Simulation summary

LDA gives Sn₂TiS₃Se₃ (P3m1) a calculated gap between the highest occupied and lowest unoccupied levels of 0.124 eV.

PBE gives RhCu (P4/mmm) a calculated bandgap of 0.0 eV.

LDA gives a free-standing 2D crystal of MoTaSe₄ (Pmmn) (1-layer-thick film) (remark: doubtful: it includes the strain energy of another functional's geometry) an E_f of -0.7 eV per atom.

PBE predicts that a phosphorus atom occupying an oxygen lattice site (site 1 of 2) in ZrHfSi₂O₈ (I4̄) (1/16 substitution) has a ΔE_sub of 7.9 eV.

HSE06@PBE gives a free-standing 2D crystal of ZrHf₂S₆ (R3̄) (1-layer-thick film) a calculated bandgap of 2.1 eV.

r2SCAN gives the (010) face of Cd₃Se₂S (Cmc2₁) (7.4 Å thick layer) a calculated smallest direct gap of 1.825 eV.

PBEsol gives the (100) face of AlY₂Si₂ (Immm) (10.2 Å thick layer) a work function φ of 3.3 eV.

PBE predicts that a neutral missing aluminum atom in fluorite-type CuAl₂ (Fm3̄m) (Cu-rich case, periodic cell with 48 atoms) has an E_form of 1.8 eV.

MACE-MPA-0 (machine-learned potential) predicts that substitutional zirconium in hexagonal close-packed titanium (1/36 substitution) has a ΔE_sub of 0.2 eV.

MACE-MPA-0 (machine-learned potential) gives the (010) face of GaScY₂N₄ (Cm) (8.1 Å thick layer) a specific surface energy of 1.9 J/m2.

r2SCAN gives a calcium atom occupying an yttrium lattice site in L12 yttrium trialuminide (doped with 25% calcium) a lattice parameter a of 4.250 Å, an average nearest-neighbor distance at the 12-coordinate dopant site of 3.011 Å and a lattice volume change on a per-atom basis of 0.585 %.

r²SCAN+rVV10 gives a free-standing 2D crystal of Zr₃HfSe₈ (P3̄m1) (2-layer-thick film) a CBM depth below vacuum of 5.3 eV.